formula & case & method & remark & min. E$_{seg}$, E(most stable segregation site) − E(most stable site in bulk Ir) [eV] \\
\hline
W at the Σ9 (114)[1$\bar{1}$0] symmetric tilt boundary in face-centred cubic Ir & areal solute density 0.8 atoms/nm² & r2SCAN meta-GGA & this method missed its lab check; a lower structure may exist & -0.36 \\